DFT results

(C3AsN3F8)3(C3AsN3IF7) in #1, (100) slab | r2SCAN+rVV10 | specific surface energy: 0.1 J m-2
AlSi3AsSe6(20-25) surface in #160 | r2SCAN+rVV10 (remark: may be polar) | specific surface energy: 0.4 J m-2